DFT results

- BaBi2O4 (space group P1): DFT-r2SCAN magnetic moment 0.00 Bohr magnetons per atom